Computed values

At the PET-OMat-S (machine-learned potential) level, Hf_Ba in rhombohedral BaBiO3 (R-3, No. 148) (1/8 substitution) shows a ΔE_sub of -2.25 eV.
At the r²SCAN level, Zn_Al (next to 10 Al and 2 Ni) in NiAl3 (Pmmm, No. 47) (1/24 substitution) shows a ΔE_sub of -0.01 eV.